compound & space group & system & functional & remark & result \\
\hline
orthorhombic BeCdTe$_2$(010) surface & Pna2$_1$ & - & r2SCAN & on (010), nearest to Be and Te & r2SCAN H$_2$(g) dissociative chemisorption barrier 1.24 eV; r2SCAN dissociative adsorption energy of H$_2$ (adjacent fragments) 1.11 eV; transition-state (TS) energy for H$_2$ splitting at the r2SCAN level 1.24 eV \\
tetragonal PdTa(001) surface & P4/nmm & - & r2SCAN & on (001), nearest to Pd & r2SCAN H$_2$(g) dissociative chemisorption barrier 0.3 eV; r2SCAN dissociative adsorption energy of H$_2$ (adjacent fragments) -0.79 eV; transition-state (TS) energy for H$_2$ splitting at the r2SCAN level 0.30 eV \\
trigonal Al$_2$Ga$_2$ZrC$_4$(0001) surface & P$\bar{3}$m1 & - & r2SCAN & on the Ga side of (0001), next to C and Ga & r2SCAN H$_2$(g) dissociative chemisorption barrier 1.159 eV; r2SCAN dissociative adsorption energy of H$_2$ (adjacent fragments) 0.34 eV; transition-state (TS) energy for H$_2$ splitting at the r2SCAN level 1.16 eV \\
monoclinic Al$_2$K$_7$Sb$_5$(100) surface & P2$_1$/m & - & r2SCAN & on (100), next to K and Sb & r2SCAN H$_2$(g) dissociative chemisorption barrier 0.41 eV; E$_a$(H$_2$* dissociation, r2SCAN) 0.47 eV; transition-state (TS) energy for H$_2$ splitting at the r2SCAN level 0.41 eV; r2SCAN dissociative adsorption energy of H$_2$ (adjacent fragments) 0.32 eV \\
orthorhombic TiGeSi(010) surface & Cmcm & - & r2SCAN & on (010), next to Ge and Ti & r2SCAN H$_2$(g) dissociative chemisorption barrier 0.849 eV; r2SCAN dissociative adsorption energy of H$_2$ (adjacent fragments) 0.70 eV; transition-state (TS) energy for H$_2$ splitting at the r2SCAN level 0.85 eV \\
Pt3SnBi5 & P2/m & (013) surface & r2SCAN & on (013), next to Pt & r2SCAN H$_2$(g) dissociative chemisorption barrier 0.16 eV; transition-state (TS) energy for H$_2$ splitting at the r2SCAN level 0.16 eV \\
orthorhombic Y$_2$Ge$_5$(001) surface & Pmmn & - & r2SCAN & on the Y side of (001), next to Y & r2SCAN H$_2$(g) dissociative chemisorption barrier 0.35 eV; E$_a$(H$_2$* dissociation, r2SCAN) 0.48 eV; transition-state (TS) energy for H$_2$ splitting at the r2SCAN level 0.35 eV; r2SCAN dissociative adsorption energy of H$_2$ (adjacent fragments) -0.96 eV \\
orthorhombic Ti$_3$CSb(130) surface & Cmcm & - & r2SCAN & on (130), with the saddle 0.37 eV below the gas & r2SCAN H$_2$(g) dissociative chemisorption barrier 0 eV \\